Computed values

Compound & Space group & System & Theory & Remark & Result \\
\hline
aniline adsorbed on hydroxylated wurtzite ZnO(0001), with 5.6 bridging OH per nm² & - & not dissociated, surface concentration 0.92E14 cm-2 & r2SCAN+rVV10 & not checked against measurements; the slab has an unscreened polarization field; a bond of the surface opens & adsorption energy E$_{ads}$ (negative = exothermic) -1.69 eV \\
am-InGaZnO$_4$ with a surface OH concentration of 6.9 per nm² & - & F atom (in F6Mo; bonded to Mo; one of 3 alike) of reacted MoF6 (turned into F6MoO (with O from the slab, on In and Zn)), coverage 0.86 × 10¹⁴ cm⁻² & r2SCAN on r2SCAN+rVV10 geometries & one small patch, and a learned potential made the glass; the surface is metastable, as it has a lower form; other products may be lower & ground-state partial charge on F from Bader analysis -0.56 e; spread of the F 1s initial-state shifts across like atoms (highest minus lowest) 0.28 eV \\
Al$_2$O$_3$ (alumina) & - & recoiling Al atom, corundum structure, PKA coordinated by 6 O, 190-atom supercell, T = 0 K, recoil direction about 3° from [10$\bar{1}$0] and 37° from the direction to a bonded neighbor, impact parameter 0.6 Å with the Al atom 2.7 Å ahead, single trajectory at a PKA energy of 88.7 eV & RPBE on r2SCAN geometries & not checked against measurements & maximum potential energy along the trajectory relative to the perfect crystal 57.28 eV \\
neutral loss of PF$_3$ on electron ionization of gaseous IrH(PF$_3$)$_4$ (products: IrH(PF$_3$)$_3$⁺ + PF$_3$ + 2 e⁻) & - & - & PBE0-D3(BJ)//ωB97X-D3(BJ) & not checked against measurements & thermochemical reaction threshold ΔE(0 K) 10.25 eV \\
aqueous half-reaction [MnO4]⁻ + e⁻ ⇌ [MnO4]²⁻ & - & - & PBE0-D3(BJ)/SMD//B3LYP-D4 with no outer waters and a literature proton hydration energy & the same calculation in ωB97M-V/SMD missed its lab check; the method's mean absolute error on like measurements is 0.38 V & standard half-cell reduction potential versus SHE 0.70 V \\
aqueous species Au(CH$_4$N$_2$S)$_2$⁺ & - & linear, singlet, ligand bound by 2 S; ligand, in any protonation state: thiourea & B3LYP-D4/C-PCM with no outer waters & - & N–H bond length for the most positively charged H 1.016 Å; vibrational ZPE 326.5 kJ mol⁻¹; Au coordination number 2 \\
the gas-phase dissociative ionization e⁻ + Ru(CO)4(NCMe) → Ru(CO)3(NCMe) + CO⁺ + 2 e⁻ & - & NCMe: acetonitrile & ωB97M-V//ωB97X-D3(BJ) & not checked against measurements & thermochemical reaction threshold ΔE(0 K) 15.31 eV \\
single Rh adatom on a pseudomorphic Cu bilayer on Rh(111) & - & - & transition-state theory on r2SCAN+rVV10 & not checked against measurements; the program warned about an electronic state; the slab's magnetism may be an artefact; the added element's arrangement is assumed; the prefactor is assumed, and may be tenfold off & jump rate per path along the easiest diffusion direction at 25 °C 6.3e+10 s⁻¹; jump rate per path along the easiest diffusion direction at 100 °C 2e+11 s⁻¹ \\
normal spinel magnesium aluminate & - & carbon incorporated on the aluminum sublattice ($\mathrm{C_{Al}}$) & DD-RSH-CAM & a further charge may be stable; this method missed its lab check & most positive stable charge state 1 e; lowest thermodynamically stable charge state -1 e \\
the third transition state in the aqueous cleavage of the Si-O bond of Si(OH)-O at a corner of the prism Si6O9, on the edge between its two triangles, whose other corners bear H (a cluster model of SiO2) by acid hydrolysis with H3O⁺ & - & 3 further explicit waters, etchant at 1 mol/L, associative path; at this point: Si-O breaks and H transfer & B3LYP-D4/C-PCM & - & Si–O distance to the leaving group 2.267 Å; magnitude of the imaginary frequency ν‡ 115 cm^-1 \\
Si (silicon) & - & silver–hydrogen complex ($\mathrm{Ag_{Si}}$–$\mathrm{H_{i}}$), total spin moment of 1 μB in the +1 charge state and 2 μB in the 0 charge state & r2SCAN & the spin is unsure & offset ΔQ of the potential energy curve minima for charge states +1 and 0 1.81 amu^½ Å; largest atomic displacement between the +1 and 0 charge states 0.12 Å \\
gaseous trisilylamine (SiH3(NSi2H6)) & - & Si atom (bonded to 3 H and N; one of 3 alike), free molecule & PBEsol ΔSCF on r2SCAN+rVV10 geometries & - & E$_B$(Si 2p3/2) (E$_{vac}$ = 0, calibrated to one experimental line) 107.11 eV; Si 2p3/2 core-level shift with respect to Si bound to 4 H atoms in gaseous SiH$_4$ 0.01 eV \\
coherently strained Al$_{0.25}$Ga$_{0.75}$N on GaN(0001) & - & Al atom (bonded to 1 H at 1.76 Å and 4 N at 1.93 to 2.00 Å; bonded to the added H; 0.9 Å into the Al0.25Ga0.75N from the interface at the N face (000-1) of GaN) at interstitial H (charge -1; 0.3 Å into the Al0.25Ga0.75N from the interface at the N face (000-1) of GaN) in a stack & HSE06 & one small model of the interface; the alloy is an ordered stand-in & IAO-derived net atomic charge q(Al) in the ground state 1.03 e \\
gas-phase reaction RhCl(CO)2 → Rh(CO)2 + Cl & - & - & a collision-limit estimate on r2SCAN-D4//PBE0-D3(BJ) with Lindemann falloff & not checked against measurements & log k upper limit (base 10, k in s⁻¹) at 300 °C and 100 Pa N$_2$ -17.1 \\
formation of [Si(H$_3$SiO$_4$)$_2$(OH)$_2$] and H$_2$O from [Si(H$_3$SiO$_4$)(OH)$_3$] and H$_4$SiO$_4$ in aqueous solution & - & ligand, in any protonation state: silicate & r2SCAN-D4/SMD//B3LYP-D4 with no outer waters & not checked against measurements, and ωB97M-V/SMD's mean absolute error on binding constants is 8.1 log units & log K$_{eq}$ at 25 °C 1.4 \\
isolated neutral N–Ca atom pair & - & lowest electronic state found, interaction energy divided by the bare nuclear Coulomb repulsion & scalar-relativistic r2SCAN & not checked against measurements & screening function at r = 0.1 Å 0.513; screening function at r = 0.125 Å 0.450; screening function at r = 0.15 Å 0.399; screening function at r = 0.2 Å 0.315; screening function at r = 0.25 Å 0.248; screening function at r = 0.3 Å 0.197 \\
AlMe3 adsorbed on a free monolayer of WS2 & - & not dissociated, surface concentration 0.72E14 cm-2 & ωB97M-V//r2SCAN+rVV10 & not checked against measurements; counts from the monomer, though the vapour can be largely dimers & adsorption energy E$_{ads}$ (negative = exothermic) -0.61 eV \\
SrNi4Sn2 & I4/mcm & r2SCAN structure & r2SCAN+SOC + Boltzmann transport with a constant mean free path & the same calculation in r2SCAN missed its lab check & weak-field ordinary Hall coefficient at 295 K with the magnetic field along the a axis 0.040 ×10⁻¹⁰ m³/C; low-field ordinary Hall coeff. (295 K, B ∥ c, n-type negative) -2.21 ×10⁻¹⁰ m³/C; ordinary ⟨R$_H$⟩ (295 K, B → 0, orientation average) -0.712 ×10⁻¹⁰ m³/C \\
the reaction Pt(CH3)2(cod)* + H* → Pt(CH3)(cod)* + CH4* on Si-terminated PtSi(011) (axes b < a < c) & - & cod: 1,5-cyclooctadiene & harmonic transition-state theory on optB88-vdW//rev-vdW-DF2 & the same calculation in rev-vdW-DF2 missed its lab check on barriers & base-10 logarithm of the per-site forward rate constant in s⁻¹ at 200 °C and unit coverages 3.0; base-10 logarithm of the per-site forward rate constant in s⁻¹ at 300 °C and unit coverages 4.6; base-10 logarithm of the per-site forward rate constant in s⁻¹ at 400 °C and unit coverages 5.8; common logarithm of the rate constant of the back reaction in s⁻¹ per site, at 300 °C and unit coverages -0.6 \\
polar orthorhombic (Pca21) ZrO2 with Ge on 6.25% of the cation sites & - & (001) film at -1% biaxial strain, one quasi-random Zr30Ge2O64 cell, lowest unconstrained path found for polarization reversal in 32 formula units & HSE06 on r2SCAN+rVV10 geometries & not checked against measurements; the path passes a structure below both polar states & energy barrier for polarization reversal 5.2 meV per formula unit \\
bare Cu(111) & - & ordered monolayer of the amine C8H19N (R-NH2 → RNH2*, R = octyl) & BEEF-vdW on rev-vdW-DF2 geometries & not checked against measurements; a small difference, which magnifies errors & ΔE$_{rxn}$ per additional molecule for a coverage change from 3.64 to 4.55 nm⁻² (exothermic if negative) -1.3 eV \\
gas-phase ion-pair formation e⁻ + PH2(NHMe) → PH2⁻ + NHMe⁺ (rearranged) + e⁻ & - & - & CCSD(T)//ωB97X-D3(BJ) & not checked against measurements & thermochemical reaction threshold ΔE(0 K) 7.77 eV \\
hydroxylated α-cristobalite SiO$_2$(101) (single silanols, 4.9 OH/nm²) & - & band of the bend of OH bonded to Si (mixed with the motion of the slab's own bonds; Si-O stretch of OH bonded to Si; the higher in wavenumber of 2 such; 3 modes per cell) at the reacting site before the step O-H* + Mo(NtBu)2(NMe2)2 → O-Mo(NtBu)2(NMe2)* + HNMe2, cell area 1.6 nm² & r2SCAN+rVV10 & such values missed their lab check in r2SCAN+rVV10 & harmonic vibrational frequency (intensity-weighted average) 977 cm^-1 \\
one N atom replacing one O atom in amorphous In-Ga-Zn oxide (In:Ga:Zn atomic ratio 3:1:1) & - & in place of an O atom that was bonded to four In atoms at 2.10, 2.18, 2.23 and 2.40 Å & HSE06 & a learned potential made the glass; not checked against measurements, and a related check on crystals missed; one site in one model & transition level (+1/−1) above E$_v$ 1.19 eV \\